Formula  Case  Theory  Remark  Energy relative to the bulk monoclinic (P21/c) phase and free H2O at 0 K [meV per cation]
t-HfO<sub>2</sub> (112) slab in vacuum (P42/nmc, 8 cation layers)  hkl in the 3.6 × 3.6 × 5.2 Å cell setting, 2 H<sub>2</sub>O/36 Å² adsorbed on each face  PBEsol on r2SCAN+rVV10 geometries  not checked against measurements; it may have no barrier to the lower form; only metastable  186.7
free-standing Hf<sub>0.5</sub>Zr<sub>0.5</sub>O<sub>2</sub> slab (parent phase: monoclinic P21/c, orientation: (-111), cation layers: 5)  Hf/Zr in alternate layers, double-sided adsorption, 4 H<sub>2</sub>O per side, cell area 44 Å²  one-shot HSE06 on r2SCAN+rVV10 orbitals and geometries  not checked against measurements  -82.1
a free-standing (112) film of 8 cation layers cut from tetragonal (P42/nmc) ZrO2  indexed on a 3.6 × 3.6 × 5.2 Å cell, with 1 H2O taken up on each face per 37 Å² cell  r2SCAN on r2SCAN+rVV10 geometries  not checked against measurements; it may have no barrier to the lower form; only metastable  281.1